Simulation summary

formula & space group & method & result \\
\hline
Mg$_{3}$SbAs & #62 & r²SCAN+rVV10 & crystal density 3.41 g/cm3; signed distance to the hull of all other phases (positive above) 15 meV/atom; crystal binding energy relative to isolated atoms 2.88 eV atom⁻¹ \\
Fe$_{7}$O$_{10}$ & #12 & r2SCAN meta-GGA & atomic volume 11 A^3/atom \\